{"compound": "CuGeBi", "space_group": "F-43m", "method": "PBEsol", "average DOS within approximately ±0.2 eV of the Fermi level [states/eV per atom]": 0.322, "⟨v_F⟩ [10⁵ m/s]": 6.968, "C11 [GPa]": 121.5, "C12 [GPa]": 56.33, "C44 [GPa]": -1.09}
{"compound": "trigonal Pb₂TiS₃Se₃", "space_group": "P3m1, trigonal", "system": "keeping the TiSn₂S₃Se₃ lattice", "method": "vdW-DF-cx", "average DOS within approximately ±0.2 eV of the Fermi level [states/eV per atom]": 0.267}
{"compound": "MgAu5As", "space_group": "P4/mmm", "system": "on the lattice of MgPt5As", "method": "r2SCAN", "remark": "doubtful", "average DOS within approximately ±0.2 eV of the Fermi level [states/eV per atom]": 0.249}
{"compound": "tetragonal Al₂RhRu", "space_group": "P4/mmm, tetragonal", "method": "BEEF-vdW", "average DOS within approximately ±0.2 eV of the Fermi level [states/eV per atom]": 0.419, "⟨v_F⟩ [10⁵ m/s]": 5.628, "G_VRH [GPa]": 112.9, "Hill-averaged Young's modulus [GPa]": 284.1, "C11 [GPa]": 345.9, "C12 [GPa]": 117.5}
{"compound": "rhombohedral ErAgS₂", "space_group": "R-3m, rhombohedral", "system": "keeping the KErS₂ lattice", "method": "PBEsol+SOC", "average DOS within approximately ±0.2 eV of the Fermi level [states/eV per atom]": 1.310, "largest on-site spin moment [μ_B]": 2.547, "maximum on-site orbital magnetic moment (absolute value) [μ_B]": 3.965}
{"compound": "trigonal HgRbCsF₆", "space_group": "P3m1, trigonal", "method": "HSE06", "remark": "doubtful: the average over energy may be far from the value at the Fermi level itself, and can even change the other way", "average DOS within approximately ±0.2 eV of the Fermi level [states/eV per atom]": 0.947}
{"compound": "HfMn3P2", "space_group": "I4mm", "method": "r2SCAN", "average DOS within approximately ±0.2 eV of the Fermi level [states/eV per atom]": 0.514, "spin polarization around the Fermi energy [%]": 13.99, "largest on-site spin moment [μ_B]": 3.648}
{"compound": "cubic CuAg₇", "space_group": "Fm-3m, cubic", "system": "keeping the Pt₇Cu lattice", "method": "HSE06", "average DOS within approximately ±0.2 eV of the Fermi level [states/eV per atom]": 0.229}
{"compound": "ω-Nb", "space_group": "P6/mmm, hexagonal", "system": "under uniaxial strain of +3% in the [1-100] direction", "method": "WC", "average DOS within approximately ±0.2 eV of the Fermi level [states/eV per atom]": 0.966, "⟨v_F⟩ [10⁵ m/s]": 4.442, "total energy per atom referenced to zero strain [meV atom⁻¹]": 7.513, "tension-positive uniaxial stress [GPa]": 4.695}
{"compound": "cubic PtIrBa₂O₆", "space_group": "Fm-3m, cubic", "method": "r2SCAN", "remark": "not the ground state; doubtful", "average DOS within approximately ±0.2 eV of the Fermi level [states/eV per atom]": 0.583}
{"compound": "cubic AuBa₂", "space_group": "Fm-3m, cubic", "method": "HSE06", "average DOS within approximately ±0.2 eV of the Fermi level [states/eV per atom]": 1.140, "⟨v_F⟩ [10⁵ m/s]": 4.043, "C11 [GPa]": 39.96, "C12 [GPa]": 8.30, "C44 [GPa]": -0.44}
{"compound": "Ti3Ir2NiAl3", "space_group": "P-62m", "method": "r2SCAN", "average DOS within approximately ±0.2 eV of the Fermi level [states/eV per atom]": 0.238}
{"compound": "NiAl", "space_group": "Pmmn", "method": "r2SCAN", "average DOS within approximately ±0.2 eV of the Fermi level [states/eV per atom]": 0.556, "⟨v_F⟩ [10⁵ m/s]": 4.626}
{"compound": "tetragonal Au₂MgSr", "space_group": "P4/mmm, tetragonal", "system": "keeping the CaMgAu₂ lattice", "method": "AM05", "average DOS within approximately ±0.2 eV of the Fermi level [states/eV per atom]": 0.441}
{"compound": "rhombohedral Ti₃C₂", "space_group": "R-3c, rhombohedral", "method": "r2SCAN", "average DOS within approximately ±0.2 eV of the Fermi level [states/eV per atom]": 0.613}
{"compound": "cubic InNb₆V", "space_group": "Pm-3, cubic", "method": "LDA", "average DOS within approximately ±0.2 eV of the Fermi level [states/eV per atom]": 1.060}